Computed values

With r2SCAN meta-GGA, we obtain for V₂TiHfGe₂ (space group I4mm, #107) a theoretical bandgap energy of 0.00 eV.